Formula; Symmetry; Theory; Result
BaAu5Zn; #119; DFT-PBEsol; lowest optical phonon at the zone centre (negative if imaginary) 24.62 cm⁻¹
ordered BeHg0.5Zn0.5Te2; #156; B3PW91; calculated smallest direct gap 1.889 eV
Rb2NbSeBrCl4; #107; DFT-r2SCAN; "density 3.435 g/cm³; mean distance to the nearest neighbour 2.702 Å; lattice constant a 7.199 Å; lattice constant c 10.53 Å; mean distance from Cl to its nearest neighbour 2.410 Å; mean distance from Br to its nearest neighbour 2.825 Å"
CrCo2; Fmmm; DFT-r2SCAN; volume 10.4 Å³ per atom